compound  symmetry  theory  result
La2Ti3O9  P6_3/m, No. 176  r2SCAN  O 2p orbital occupancy per atom 4.8; DOS-weighted average of E − E_VBM over occupied O 2p states -1.78 eV
CaMg2In4  I4/mmm, No. 139  r2SCAN  Ca 3d partial density of states at the Fermi level per eV per Ca atom 0.40; In 5s partial density of states at the Fermi level per eV per In atom 0.10; In 5p partial density of states at the Fermi level per eV per In atom 0.44
Na3OI  Pm-3m  r2SCAN  nearest-neighbour bond length d(Na–O) 2.33 angstrom; nearest-neighbour bond length d(Na–I) 3.30 angstrom
CsNaCuAs  P21/m  r²SCAN+rVV10  average Bader charge of Cs 0.68 e; average Bader charge of Na 0.79 e; average Bader charge of Cu -0.10 e; average Bader charge of As -1.37 e
SrNiCr2O8  R-3  r²SCAN+U  magnetic transition temperature (MFA) 11 K; Weiss constant θ 11 K
CsNa2SbCl6  R3, No. 146  r²SCAN+rVV10  nearest-neighbour bond length d(Sb–Cl) 2.60 angstrom; nearest-neighbour bond length d(Na–Cl) 2.70 angstrom; nearest-neighbour bond length d(Cs–Cl) 3.34 angstrom
BaSrAg2Se2F2  P4mm, No. 99  r2SCAN  main component V_zz of the EFG tensor at Sr 3.80 ×10²¹ V/m²; quadrupole asymmetry parameter for strontium 0.00; magnitude of C_Q(Sr) 28.0 MHz; highest zero-field quadrupole resonance frequency of the Sr nuclei 4.67 MHz; main component V_zz of the EFG tensor at F -1.03 ×10²¹ V/m²; quadrupole asymmetry parameter for fluorine 0.60
CdBiSb  P-1, No. 2  r²SCAN+rVV10  heat of formation 0.06 eV/atom
CsCl3  R-3m, No. 166  r²SCAN with spin–orbit coupling  spin-splitting energy ΔE (VB) 0.00 meV; valence-band spin-splitting constant 0.00 eV Å; conduction-band spin splitting 0.00 meV; linear spin-splitting coefficient of the conduction band 0.00 eV Å
CuAu3Ga  P-1, No. 2  r2SCAN  nearest-neighbour bond length d(Cu–Ga) 2.58 angstrom; nearest-neighbour bond length d(Au–Ga) 2.67 angstrom; nearest-neighbour bond length d(Cu–Au) 2.68 angstrom
ZnGa2Te2Se2  C2, No. 5  r²SCAN+rVV10  average electron effective mass 0.23 m₀
Cs2MnPo2  Ibam  r²SCAN+rVV10  maximum sphere-projected spin moment 4.40 μ_B
LaHPo  P-6m2, No. 187  r2SCAN  heat of formation -1.29 eV/atom
Rb4K2BiAs  P-6m2, No. 187  r²SCAN+rVV10  hull distance 12 meV per atom; cohesion energy 1.81 eV/atom; mass density 3.34 g/cc; formation energy E_f calculated with spin–orbit coupling (SOC) -0.459 eV/atom
LaYRu2Si4  Pm, No. 6  r2SCAN  average Bader charge of La 1.46 e; average Bader charge of Y 1.70 e; average Bader charge of Ru -1.29 e; average Bader charge of Si -0.14 e
Sr4Ge5Si2  P2/m  r2SCAN  reflectance at 450 nm 47 %; reflectance at 550 nm 45 %; reflectance at 633 nm 43 %; reflectance at 650 nm 43 %